Computed values

r2SCAN run on hexagonal Hf-Ir-Ga compound HfIrGa (P6̄2m) finished: product of resistivity and electron mean free path along the least favourable axis = 46.8 ×10⁻¹⁶ Ω m², transport spin polarization P_t = 12 %
r2SCAN run on tetragonal Y-Rh-In-Ga compound Y₂Rh₅InGa₂ (P4/mbm) finished: hyperbolic bandwidth = 0.00 eV, average imaginary part of the interband relative permittivity (800–2500 nm) = 29